| compound | symmetry | case | theory | remark | result |
|---|---|---|---|---|---|
| N on O's site near the interface of amorphous Al2O3 on amorphous InGaZnO4 | - | 5.2 Å into the amorphous Al2O3 from interface 2, at a site bonded to 3 Al | r²SCAN | one site in one model; includes a wider rearrangement of the stack; not converged with the cell's size; the same calculation in HSE06 missed its lab check | effective correlation energy U_eff at charge state +1 -0.10 eV; effective correlation energy U_eff at charge state 0 0.70 eV |
| m-HfO2(001) on a-SiO2 | - | O atom (bonded to 1 Si at 1.71 Å and 2 Hf at 2.11 to 2.17 Å; 3.4 Å from the defect's centre; at the interface) at interstitial H (charge +1; 1.5 Å into the amorphous SiO2 from the interface) in a stack | r2SCAN ΔSCF on HSE06 geometries | atoms' shifts narrowly missed their lab check; one small model of the interface | ΔBE (O 1s, same atom, with defect minus without) 0.18 eV |
| molybdenum | Im-3m | random substitution of molybdenum by zinc, defect-to-lattice-site ratio 6.0:100 | r2SCAN on PBEsol geometries | - | density of states at the Fermi level 0.54 states/(eV atom) |
| elementary step CH3OH* → CH3O* + H* on Rh(211) precovered with 1.7 cyclopentadienyl groups per nm² | - | in-plane cell area 1.78 nm² | RPBE//rev-vdW-DF2 | the search may have missed a lower arrangement of the layer; the clean surface's cell may differ in width | transition-state destabilization relative to the clean surface, both energies referenced to the gas (positive = less stable) 0.20 eV |